Calculations on Sc8CO3N4 [R-3m] with DFT-r2SCAN yield a plasma frequency of 4.41 eV, an rms band velocity at the Fermi level of 6.89 ×10⁵ m/s, a ρλ of 17.5 ×10⁻¹⁶ Ω m², an ω_p,min of 4.35 eV, a max. plasma freq. of 4.44 eV and a best-axis ρλ of 17.4 ×10⁻¹⁶ Ω m².
Calculations on CaLa2Ni6 [P6/mmm] with DFT-r2SCAN yield a plasma frequency of 2.85 eV, an rms band velocity at the Fermi level of 4.16 ×10⁵ m/s, a ρλ of 27.7 ×10⁻¹⁶ Ω m², an ω_p,min of 2.76 eV, a max. plasma freq. of 3.01 eV and a best-axis ρλ of 26.7 ×10⁻¹⁶ Ω m².